(101)-oriented alpha-cristobalite SiO2 with 4.9 Q3 Si-OH surface sites per nm², band of the rock of CH3 bonded to C (mixed with the rock of CH2 bonded to C and N; the highest in wavenumber of 3 such; one mode per cell) at the reacting site after the step O-H* + SiMe3(NEt2) → O-SiMe2(NEt2)* + CH4, cell area 1.6 nm² by r2SCAN+rVV10 (remark: the product may have lower forms) => weight of the assigned motion in the band 41 %